{"formula": "Ag2Te3 (silver telluride)", "sg": "#71", "case": "(010) surface plane, 13.0 Å thick layer", "xc": "HISS", "remark": "doubtful: it includes the strain energy of another functional's geometry", "surface energy [J/m²]": 0.41}